crystal & space group & system & functional & remark & orientationally averaged effective hole mass (harmonic average) [m_0] \\
\hline
trigonal Cl$_{6}$MnNi & P$\bar{3}$1m & - & HLE16 & doubtful & 2.721 \\
Sn3Sc2Se6 & P-31m & - & PBEsol & doubtful: the gap is so narrow that the bands may be inverted & 3.437 \\
monoclinic C$_{10}$H$_{10}$Cl$_{6}$IN$_{2}$P & C2/m & - & r2SCAN+D4 & doubtful & 2.016 \\
BaSrLaRuO6 & F-43m & - & r2SCAN & not the ground state; doubtful & 1.942 \\
orthorhombic Ge$_{2}$SeTe & Pmn2$_{1}$ & biaxially strained by +2.4% in the (010) plane, cell otherwise fixed & LDA & - & 0.358 \\
trigonal F$_{6}$LiNaTi & P312 & - & r2SCAN & doubtful & 2.481 \\
orthorhombic BeMgP$_{4}$PbSn & Aem2 & - & r2SCAN & doubtful & 0.285 \\
FeNb2S6 & Cm & - & r2SCAN+D3(BJ) & doubtful & 2.462 \\